Within RPBE on rescaled r²SCAN geometries, the Ag_Cu-B_i pair in copper (Fm-3m) (108-site supercell, pair separation 2.93 Å, 3 common host neighbors, B coordinated by 6 Cu) (remark: not checked against measurements; the lone B has another site of nearly the same energy) is found to have a binding energy (positive for attraction) of 0.080 eV.
one Br atom on free-standing monolayer h-BN with a six-atom hole (one ring) whose 6 rim atoms each carry one H was studied in RPBE-D3(0) on r²SCAN+rVV10 geometries (remark: barely checked against measurements), where its adsorption energy E$_{ads}$ at the most favourable site (referenced to the free atom, positive means bound) equals 0.61 eV, its ΔE relative to ½ Br$_2$, deepest site equals 0.51 eV and its energy relative to an adatom on the pristine sheet, at its deepest site equals -0.13 eV.
Within RPBE on r²SCAN+rVV10 geometries, a lone Ti atom on unsupported monolayer 1H-MoS$_2$ with one S vacancy on the upper face, under 2% in-plane biaxial tension (remark: the same calculation in r2SCAN+rVV10 missed its lab check) is found to have an E$_{ads}$ at the most favorable site, referenced to the isolated atom, positive for binding of 4.92 eV, a transition-state energy relative to the isolated atom, for passage through the sheet of -1.01 eV, an energy at the most stable site relative to an adatom on the pristine sheet of -2.81 eV and a transition-state energy for passing through the sheet, relative to an adatom on the pristine sheet of 1.10 eV.
a lone H atom on freestanding monolayer h-BN hosting a 21.8° tilt boundary of 5–7 rings with homonuclear B–B bonds (after relaxation the defect differs on its two sides, one called upper) was studied in HSE06-D3(BJ) on r²SCAN+rVV10 geometries (remark: barely checked against measurements), where its adsorption energy E$_{ads}$ at the most favourable site (referenced to the free atom, positive means bound) equals 1.41 eV, its ΔE relative to ½ H$_2$, deepest site equals 0.85 eV and its energy relative to an adatom on the pristine sheet, at its deepest site equals -1.38 eV.
The Pt-C pair (Pt on Ni's site and C off-centre on a vacant Ni site) in NiSi (Pnma) (MnP type structure, 96-site supercell, 3.40 Å apart, on lattice sites 3.85 Å apart, sharing 2 host neighbours, C beside 4 Si and 1 Ni) was studied in r2SCAN (remark: not checked against measurements; may include binding to the vacancy beside C; the interaction reaches far, so further shells and periodic images may matter), where its binding energy (positive for attraction) equals 0.110 eV.
Within rev-vdW-DF2 on r²SCAN+rVV10 geometries, one F atom on free-standing monolayer h-BN with a four-atom hole (one N and its three neighbours) whose 6 rim atoms each carry one H (remark: barely checked against measurements) is found to have an adsorption energy E$_{ads}$ at the most favourable site (referenced to the free atom, positive means bound) of 2.41 eV, a ΔE relative to ½ F$_2$, deepest site of -1.23 eV and an energy relative to an adatom on the pristine sheet, at its deepest site of -0.33 eV.
one Cd atom on defect-free freestanding single-layer 1T-HfS$_2$ was studied in r²SCAN+rVV10 (remark: this method missed its lab check), where its E$_{ads}$ at the most favorable site, referenced to the isolated atom, positive for binding equals 0.24 eV and its E$_f$ at the lowest-energy site (μ_Cd = bulk Cd) equals 1.09 eV.
one Nb atom on defect-free freestanding single-layer 1T-HfSe$_2$ was studied in r²SCAN+rVV10 (remark: this method missed its lab check; may not be converged), where its E$_{ads}$ at the most favorable site, referenced to the isolated atom, positive for binding equals 4.06 eV, its transition-state energy relative to the isolated atom, for passage through the sheet equals -1.84 eV, its E$_f$ at the lowest-energy site (μ_Nb = bulk Nb) equals 2.71 eV and its energy relative to bulk Nb at the transition state for passing through equals 4.92 eV.